Simulation summary

compound; case; theory; remark; result
clean Ge(001) 2×1; reaction GeH3SiH3(g) → GeH2SiH3* + H* (dissociative adsorption) at neighbouring atoms of two dimers in one row (bare Ge and bare Ge), 2.56 nm² cell; RPBE//r²SCAN+rVV10; r2SCAN+rVV10 missed its lab check on barriers; "activation barrier from the adsorbed state 0.53 eV; transition state energy with respect to the isolated reactants 0.72 eV; reverse barrier height E_b,rev 1.39 eV; overall barrier height, largest energy difference between any state and a later, higher one 0.72 eV"
2×1-reconstructed Si(100) surface with each dimer atom capped by a single hydrogen atom; reaction Si-H* + B(OEt)3 → Si-B(OEt)2* + EtOH (ligand exchange on a hydrogen-ended surface), 1.18 nm² cell; r²SCAN+rVV10; not checked against measurements; "E_a (from the adsorbed state) 1.93 eV; E_TS relative to the separated reactants 1.41 eV; ΔE‡_rev (adsorbed products → TS) 0.67 eV; overall kinetic barrier (largest E_later − E_earlier over all pairs of states, counting desorption) 1.93 eV"
amorphous-phase TeO2; reaction Te-O + NH3 → Te-NH2 + H-O of one molecule with one Te-O bond, mean over 3 typical bonds; rev-vdW-DF2 on r²SCAN+rVV10 geometries; "barely checked against measurements; a learned potential made the glass; probably about 0.2 eV too low, to judge by coupled cluster on molecules; many such bonds gave no path; at some sites the attacked bond doesn't fully break; at some sites a higher saddle may lie on the way; at some sites it includes the molecule's move from another atom, where it may react more easily"; barrier height from the molecule's lowest-energy configuration adjacent to the bond 1.70 eV
Ru(10-10) with a terrace Cl coverage of 6.5 nm⁻²; etch step *RuO2 + *Cl → RuO2Cl(g) (the Ru is an adatom, and takes Cl from the terrace), 0.92 nm² cell; RPBE//r²SCAN+rVV10; "not checked against measurements; its electronic state is in doubt; r2SCAN+rVV10's magnetism here may be an artefact"; "E_act 0.22 eV; barrier for the reverse step, starting from the adsorbed products 0.41 eV"
amorphous SiO2 with 4.1 OH per nm²; reaction O-H* + MgCp2 → O-Mg(C5H5)* + CpH (first ligand exchange), 1.45 nm² cell; RPBE//r²SCAN+rVV10; "r2SCAN+rVV10 missed its lab check on barriers; a higher saddle may lie on the way; one patch of a glass that a learned potential made; the reference surface relaxed to a lower form"; "E_a (from the adsorbed state) 0.09 eV; E_TS relative to the separated reactants 0.36 eV; ΔE‡_rev (adsorbed products → TS) 0.68 eV; overall kinetic barrier (largest E_later − E_earlier over all pairs of states, counting desorption) 0.36 eV"
uncovered Co(0001) surface; reaction CCTBA → CO* + C11H10Co2O5* (dissociative adsorption), 0.84 nm² cell; rev-vdW-DF2//r²SCAN+rVV10; "r2SCAN+rVV10 missed its lab check on barriers; crowded by its periodic images"; "activation barrier from the adsorbed state 0.46 eV; transition state energy with respect to the isolated reactants -2.23 eV; reverse barrier height E_b,rev 0.46 eV; overall barrier height, largest energy difference between any state and a later, higher one 0.46 eV"
uncovered Cu(111) surface; "reaction Br* + H* → HBr (ligand's removal by adsorbed hydrogen; following HBr → Br* + H*), 0.88 nm² cell"; r²SCAN+rVV10; "not checked against measurements; no saddle was found"; E_act 1.99 eV
β-ZrF4(100) bearing one additional ZrF4 unit; ligand transfer F* + Zn(C2H5)2 → C2H5* + ZnF(C2H5), which hands C2H5 to the added Zr atom (originally bonded to 6 F), 1.54 nm² cell; ωB97M-V//r²SCAN+rVV10; "r2SCAN+rVV10 missed its lab check on barriers; a lower path may exist"; "intrinsic activation energy (relative to the adsorbed reactant) 0.16 eV; TS energy relative to separated reactants -0.55 eV; barrier for the reverse step, starting from the adsorbed products 0.17 eV"
TiO2(101) (anatase), bare; reaction AlMe3 → AlMe2* + Me* (dissociative adsorption), 1.16 nm² cell; HSE06-D3(BJ)//r²SCAN+rVV10; r2SCAN+rVV10 missed its lab check on barriers; "E_a (from the adsorbed state) 0.28 eV; E_TS relative to the separated reactants -1.49 eV; energy barrier in the reverse direction 0.44 eV"
clean GaAs(110) surface; "reaction H2O(g) → OH* + H* (dissociative adsorption; OH goes to the Ga atom and H to the As atom) at two top atoms that face each other across a trough (bare Ga and bare As), 1.35 nm² cell"; RPBE//r²SCAN+rVV10; r2SCAN+rVV10 missed its lab check on barriers; "activation barrier from the adsorbed state 0.91 eV; transition state energy with respect to the isolated reactants 0.49 eV; reverse barrier height E_b,rev 0.21 eV"
hydroxylated β-Ga2O3(010), with 5.8 terminal OH and 5.8 bridging OH per nm²; reaction OH* + phenol → OPh* + H2O (surface group's replacement), 1.37 nm² cell; RPBE//r²SCAN+rVV10; "not checked against measurements; the barrier may be largely the molecule's release from another site"; "activation barrier from the adsorbed state 0.62 eV; transition state energy with respect to the isolated reactants 0.71 eV; ΔE‡_rev (adsorbed products) 0.09 eV; overall kinetic barrier for reaction and desorption (largest cumulative climb between any state and a later one) 0.71 eV"
4H-SiC(0001) with a monolayer of H (one on each outermost Si atom); etch step (*C)3Si(OH) + H2O(g) → (*C)2Si(OH)2 + *CH (H2O breaking the Si-C back bond), 0.98 nm² cell; HSE06-D3(BJ)//r²SCAN+rVV10; "r2SCAN+rVV10 missed its lab check on barriers; on the hexagonally stacked one of this polytype's two terraces"; "energy barrier from the adsorbed reactants to the transition state 3.11 eV; barrier height relative to the separated reactants 2.75 eV; back-reaction barrier 1.31 eV"
hydroxylated HfO2(-111) (monoclinic) with 2.3 terminal OH, 2.3 bridging OH and 2.3 H2O per square nanometre; reaction O-H* + ZnEt2 → O-ZnEt* + C2H6 (first ligand exchange), 1.31 nm² cell; r²SCAN+rVV10; "this method missed its lab check on barriers; other bonds change too"; "activation barrier from the adsorbed state 0.60 eV; transition state energy with respect to the isolated reactants -0.55 eV; ΔE‡_rev (adsorbed products) 1.14 eV; overall kinetic barrier for reaction and desorption (largest cumulative climb between any state and a later one) 0.60 eV"
clean AlSb(110) surface; "reaction PH2C(CH3)3(g) → PHC(CH3)3* + H* (dissociative adsorption; PHC(CH3)3 goes to the Al atom and H to the Sb atom) at two bonded surface atoms (bare Al and bare Sb), 1.61 nm² cell"; HSE06-D3(BJ)//r²SCAN+rVV10; r2SCAN+rVV10 missed its lab check on barriers; "activation barrier from the adsorbed state 1.63 eV; transition state energy with respect to the isolated reactants 0.02 eV; reverse barrier height E_b,rev 0.64 eV"
clean InN(11-20) surface; "reaction N2H4(g) → NH2* + NH2* (dissociative adsorption; NH2 goes to the N atom and NH2 to the In atom) at two bonded surface atoms (bare In and bare N), 1.40 nm² cell"; HSE06-D3(BJ)//r²SCAN+rVV10; "r2SCAN+rVV10 missed its lab check on barriers; a higher saddle may lie on the way"; "activation barrier from the adsorbed state 3.77 eV; transition state energy with respect to the isolated reactants 1.78 eV; reverse barrier height E_b,rev 3.35 eV"
AlN(0001)-2x2 (clean, with Al adatoms); "reaction NH2N(CH3)2(g) → NH2* + N(CH3)2* (dissociative adsorption; NH2 goes to the Al rest atom and N(CH3)2 to the Al adatom) at an adatom and the nearest rest atom (bare Al and bare Al), 1.00 nm² cell"; HSE06-D3(BJ)//r²SCAN+rVV10; r2SCAN+rVV10 missed its lab check on barriers; "E_a (from the adsorbed state) 0.72 eV; E_TS relative to the separated reactants -1.15 eV; energy barrier in the reverse direction 3.55 eV"
amorphous SrTiO3; reaction Ti-O + H2 → Ti-H + H-O of one molecule with one Ti-O bond, at one 1.99 Å bond picked as typical, with the attacked Ti bonded to 5 O, and the leaving O to 2 Ti and 2 Sr at angles of 86°, 97° and 101° to the bond; rev-vdW-DF2 on r²SCAN+rVV10 geometries; "barely checked against measurements; a learned potential made the glass; other bonds change too; probably about 0.2 eV too low, to judge by coupled cluster on molecules; the search is unsure in glasses with a metal; reducing the cations instead may be far more favourable; includes the molecule's move from another atom, where it may react more easily"; barrier height from the molecule's lowest-energy configuration adjacent to the bond 1.24 eV
InP(110) at zero adsorbate coverage; etch step SF4(g) → 2 F (each on 1 In) + SF2 (on 1 P) (SF4 breaking its S-F bond), 1.47 nm² cell; HSE06-D3(BJ)//r²SCAN+rVV10; "not checked against measurements; the saddle may be that of another motion"; "activation energy from the initial state 0.19 eV; TS energy relative to separated reactants -0.52 eV; transition-state energy relative to the final state, E_TS − E_FS 0.84 eV"
fluorinated monoclinic ZrO2(-111), with 18.0 F per nm²; "ligand transfer F* + SiCl4 → Cl* + SiFCl3, which hands Cl to a top Zr atom (originally bonded to 5 F and 3 O; already with 2 Cl in place of as many F), 1.33 nm² cell"; RPBE//r²SCAN+rVV10; "r2SCAN+rVV10 missed its lab check on barriers; a higher saddle may lie on the way; a lower path may exist; the saddle may be that of another motion; the starting surface has a lower form; the surface is metastable, as it has a lower form"; "intrinsic activation energy (relative to the adsorbed reactant) 3.36 eV; TS energy relative to separated reactants 3.72 eV; barrier for the reverse step, starting from the adsorbed products 2.36 eV; overall barrier height with desorption, max(E_j − E_i) for state j after state i 3.72 eV"
clean Ge(001) 2×1; "reaction SiHCl3(g) → SiCl3* + H* (dissociative adsorption; SiCl3 goes to the Sn atom and H to the Ge atom) at neighbouring atoms of two dimers in one row (bare Ge and bare Sn), 2.56 nm² cell"; rev-vdW-DF2//r²SCAN+rVV10; r2SCAN+rVV10 missed its lab check on barriers; "activation barrier from the adsorbed state 0.65 eV; transition state energy with respect to the isolated reactants 0.27 eV; reverse barrier height E_b,rev 1.10 eV; overall barrier height, largest energy difference between any state and a later, higher one 0.65 eV"
β-Si3N4(0001) with 6.0 NH2 and 6.0 NH per nm²; "reaction N-GaEt2* + NH3 + NH3 → N-GaEt(NH2)* + C2H6 + NH3 (co-reactant's ligand exchange; following N-H* + GaEt3 → N-GaEt2* + C2H6; the grafted Ga is bonded to one N and one NH2 of the surface), 1.50 nm² cell"; rev-vdW-DF2//r²SCAN+rVV10; r2SCAN+rVV10 missed its lab check on barriers; "E_a (from the adsorbed state) 1.58 eV; E_TS relative to the separated reactants 0.81 eV; ΔE‡_rev (adsorbed products → TS) 1.72 eV"
bare wurtzite ZnO(10-10); reaction N2H4 → NHNH2* + H* (dissociative adsorption), 1.34 nm² cell; HSE06-D3(BJ)//r²SCAN+rVV10; "r2SCAN+rVV10 missed its lab check on barriers; a lower path may exist"; "activation barrier from the adsorbed state 0.69 eV; transition state energy with respect to the isolated reactants -1.15 eV; reverse barrier height E_b,rev 0.48 eV"
(100) facet of LiF; ligand transfer F* + SiHCl(CH3)2 → Cl* + SiHF(CH3)2, which hands Cl to a top Li atom (originally bonded to 5 F), 1.18 nm² cell; RPBE//r²SCAN+rVV10; "r2SCAN+rVV10 missed its lab check on barriers; the saddle covers only part of the step"; "intrinsic activation energy (relative to the adsorbed reactant) 1.16 eV; TS energy relative to separated reactants 1.38 eV; barrier for the reverse step, starting from the adsorbed products 0.31 eV"
a-Al2O3 with 7.2 OH/nm²; reaction O-H* + SiH3(NiPr2) → O-SiH3* + HNiPr2 (first ligand exchange), 1.11 nm² cell; r²SCAN+rVV10; "this method missed its lab check on barriers; one patch of a glass that a learned potential made"; "activation barrier from the adsorbed state 0.40 eV; transition state energy with respect to the isolated reactants -0.51 eV; ΔE‡_rev (adsorbed products) 0.63 eV; overall kinetic barrier for reaction and desorption (largest cumulative climb between any state and a later one) 0.40 eV"
otherwise clean (110)-oriented InAs surface; "reaction PH3(g) + Cl* → PH2* + HCl(g) (exchange with a surface group; the molecule's H atom bonds to the surface group's Cl atom, and the rest of the molecule stays on the surface) at a surface In atom, a neighbouring As bears H, 1.57 nm² cell"; RPBE//r²SCAN+rVV10; "not checked against measurements; no saddle was found; the barrier may be largely the molecule's release from another site"; activation barrier from the adsorbed state 1.26 eV
otherwise clean (10-10)-oriented In0.25Ga0.75N surface; "reaction NH3(g) + CH3* → NH2* + CH4(g) (exchange with a surface group; the molecule's H atom bonds to the surface group's C atom, and the rest of the molecule stays on the surface) at a surface Ga atom, a neighbouring N bears H, 1.39 nm² cell"; RPBE//r²SCAN+rVV10; "not checked against measurements; a higher saddle may lie on the way; one random arrangement of the alloy; the barrier may be largely the molecule's release from another site; the saddle covers only a later part of the step"; "activation barrier from the adsorbed state 1.55 eV; transition state energy with respect to the isolated reactants 0.61 eV"
adsorbate-free amorphous InGaZnO4; "etch step (*Br)(*OH)GaBr2 → the surface without it + GaBr3(g) (GaBr3 leaving; once the site has reacted with 3 HBr), at the Ga that starts bonded to O at 1.93, Br at 2.28, Br at 2.28 and Br at 2.39 Å, whose 1.93 Å bond breaks, 1.16 nm² cell"; RPBE//r²SCAN+rVV10; "not checked against measurements; it's only for a move to another site; one patch of a glass that a learned potential made; the saddle may be that of another motion"; "forward barrier height ΔE‡ 0.89 eV; ΔE‡_rev (adsorbed products → TS) 0.92 eV; overall barrier height (greatest energy of any state above any preceding one, desorption steps included) 0.89 eV"
amorphous-phase GeS2; reaction Ge-S + H2 → Ge-H + H-S of one molecule with one Ge-S bond, at the bond with the lowest transition state found; r²SCAN on r²SCAN+rVV10 geometries; "barely checked against measurements; a learned potential made the glass; probably about 0.2 eV too low, to judge by coupled cluster on molecules; a higher saddle may lie on the way"; barrier height from the molecule's lowest-energy configuration adjacent to the bond 0.63 eV
Si2N2O (amorphous, surface groups per nm²: 1.7 NH2, 3.4 OH, 3.4 NH); etch step (*N)(*O)2Si(NH2) + H2O(g) → (*N)(*O)2Si(OH) + NH3(g) (H2O replacing NH2), at the Si that starts bonded to O at 1.63, O at 1.64, N at 1.71 and N at 1.72 Å, whose 1.71 Å bond breaks, 1.18 nm² cell; HSE06-D3(BJ)//r²SCAN+rVV10; "r2SCAN+rVV10 missed its lab check on barriers; its edge-sharing tetrahedra may be unusually reactive; one patch of a glass that a learned potential made; one site of one small amorphous model; the surface is metastable, as it has a lower form"; "energy barrier from the adsorbed reactants to the transition state 1.44 eV; barrier height relative to the separated reactants 0.58 eV; ΔE‡_rev (adsorbed products → TS) 1.48 eV"
ScF3(100) surface at its five-coordinated site; ligand transfer F* + Si(CH3)3(NMe2) → NMe2* + SiF(CH3)3, which hands NMe2 to a top Sc atom (originally bonded to 5 F), 1.62 nm² cell; HSE06-D3(BJ)//r²SCAN+rVV10; r2SCAN+rVV10 missed its lab check on barriers; "intrinsic activation energy (relative to the adsorbed reactant) 1.95 eV; TS energy relative to separated reactants 0.29 eV; barrier for the reverse step, starting from the adsorbed products 0.74 eV"
amorphous-phase ZnSnO3; reaction Zn-O + H2O → Zn-OH + H-O of one molecule with one Zn-O bond, at one 2 Å bond picked for a low transition state, with the attacked Zn bonded to 4 O, and the leaving O to 2 Zn and 1 Sn at angles of 97° and 125° to the bond; rev-vdW-DF2 on r²SCAN+rVV10 geometries; "barely checked against measurements; a learned potential made the glass; other bonds change too; probably about 0.2 eV too low, to judge by coupled cluster on molecules; the search is unsure in glasses with a metal; includes the molecule's move from another atom, where it may react more easily"; barrier height from the molecule's lowest-energy configuration adjacent to the bond 0.51 eV
F-terminated bixbyite In2O3(111) (3.4 F nm⁻²); ligand transfer F* + SiHCl(CH3)2 → H* + SiFCl(CH3)2, which hands H to a top In atom (originally bonded to 3 O and 3 F), 1.78 nm² cell; ωB97M-V//r²SCAN+rVV10; "r2SCAN+rVV10 missed its lab check on barriers; the reagent may bind far more strongly at the surface's O"; "intrinsic activation energy (relative to the adsorbed reactant) 0.99 eV; overall barrier height with desorption, max(E_j − E_i) for state j after state i 0.99 eV"